Compound  Space group  Case  Method  Remark  Result
Sr3Sn2O7  Cmcm  Ge substituting for O (site 1 of 4), 1 in 14  optPBE-vdW  doubtful  calculated width of the largest electronic gap close to EF 0.369 eV
L12 Pd3Sn  -  Mn_Sn defect, 1 in 8  SOGGA  -  substitution energy 1.77 eV
La2PtAl  R3m, No. 160  (11-20) surface, 6.8 Å film  DFT (PBEsol)  -  surface energy per unit area 1.18 J m⁻²
GdFeO3-type YTiO3  -  Pt_Ti defect, 1 in 8  GAM  doubtful: the moment doesn't fit the electron count, so bands are partly filled on this k-mesh  cell spin magnetic moment 5.362 μ_B; maximum site-projected spin moment 0.810 μ_B
CoNi2  Immm, No. 71  neutral V_Co defect, 27-atom cell  r2SCAN meta-GGA  -  electronic density of states near the Fermi level (within about 0.4 eV) 0.971 states/eV per atom; spin polarisation near the Fermi level -70.98 %; cell spin magnetic moment 27.95 μ_B; maximum site-projected spin moment 2.083 μ_B
Sn2Ni4SeS5  Cm, No. 8  -  DFT-LDA  doubtful: it includes the strain energy of another functional's geometry  formation energy per atom -0.53 eV per atom
YbNi2Si2  I4/mmm, No. 139  (100) surface, 7.8 Å film  r²SCAN+SOC  doubtful  electronic density of states near the Fermi level (within about 0.2 eV) 2.641 states/eV per atom
Mg2Cd3Se5  Cm  -  HISS  -  calculated width of the largest electronic gap close to EF 2.597 eV; calculated HOMO-LUMO gap 2.597 eV
Zr3NiSi3  C2/m, No. 12  Ge_Si defect (next to 1 Ni, 1 Si and 7 Zr), 16.7% Ge  rMS-RPBEl  -  electronic density of states near the Fermi level (within about 0.4 eV) 0.486 states/eV per atom
Y6AsN2S2  C2/m, No. 12  (110) surface, 10.6 Å film  r²SCAN+D3(BJ)  -  surface energy per unit area 1.32 J m⁻²
Mg5Zn3O8  F222  neutral F interstitial, 32-atom cell  HISS  -  calculated width of the largest electronic gap close to EF 4.230 eV; calculated HOMO-LUMO gap 4.230 eV; cell spin magnetic moment 1 μ_B; maximum site-projected spin moment 0.742 μ_B
PbTi2SnO6  Amm2, No. 38  Zr_Ti defect, 1 in 8  GW (G0W0@r²SCAN)  -  calculated width of the largest electronic gap close to EF 2.965 eV; calculated HOMO-LUMO gap 2.965 eV
Ir8Pt  I4/mmm, No. 139  (101) surface, 13.9 Å film  r²SCAN+SOC  doubtful: it includes the strain energy of another functional's geometry  surface energy per unit area 2.93 J m⁻²
ScZn2BiO6  R3  Au substituting for Zn (site 2 of 2), 1 in 8  SCAN+rVV10  doubtful  calculated width of the largest electronic gap close to EF 0.700 eV
Y6PSe3S2  C2/m, No. 12  -  r2SCAN meta-GGA  -  electronic density of states near the Fermi level (within about 0.4 eV) 0.361 states/eV per atom
K4InGa3S8  P1  -  r2SCAN meta-GGA  -  mean separation ⟨d⟩ between gallium and its 4 closest neighbors 2.295 Å
Mg2MnBr6  P-31m, No. 162  -  LAK  doubtful  directional harmonic mean hole mass ⟨1/mh*⟩⁻¹ 1.308 mₑ
LaHS2  P2_1/m, No. 11  (100) surface, 15.6 Å film  optB88-vdW  -  calculated band gap 2.54 eV
Mg3PtGa3Ge2  P-62m, No. 189  (10-10) surface, 11.7 Å film  HSE06 hybrid DFT  -  electronic density of states near the Fermi level (within about 0.2 eV) 0.167 states/eV per atom
scandium tantalate  Pmn2_1, No. 31  (100) surface, 7.8 Å film  r2SCAN meta-GGA  -  E_vac − E_VBM 7.71 eV
MoRh4Pt4  I4/mmm  -  r²SCAN+D3(BJ)  -  electronic density of states near the Fermi level (within about 0.2 eV) 0.943 states/eV per atom
RbAg3Se2  P-3m1, No. 164  S_Se defect, 1 in 12  PET-OMat-S (machine-learned potential)  -  substitution energy 0.00 eV
Fe5Pt6Ni  Cmmm  neutral Fe vacancy (site 1 of 3), 36-atom cell  r²SCAN+rVV10  -  electronic density of states near the Fermi level (within about 0.4 eV) 0.612 states/eV per atom; spin polarisation near the Fermi level -53.27 %; cell spin magnetic moment 55.54 μ_B; maximum site-projected spin moment 3.480 μ_B
cobalt(II) oxide  P6_3mc, No. 186  (10-10) surface, 11.7 Å film  DFT (PBEsol)  not the ground state; doubtful  calculated band gap 0.00 eV